monoclinic CsAg(NO3)2 (No. 12), valence-band holes by HSE06 + spin-orbit coupling (remark: The holes are so heavy that they may hop rather than move in bands, which the calculation assumes) -> Seebeck coefficient at 600 K (doping 1e+18 per cm³) 833 μV/K, Seebeck coefficient at 600 K (doping 1e+19 per cm³) 635 μV/K, Seebeck coefficient at 600 K (doping 1e+20 per cm³) 436 μV/K, Seebeck coefficient at 600 K (doping 1e+21 per cm³) 236 μV/K
orthorhombic barium metaniobate (No. 55) by r2SCAN meta-GGA -> mean phonon frequency (Ba) 93 cm-1, mean phonon frequency (Nb) 249 cm-1, mean phonon frequency (O) 416 cm-1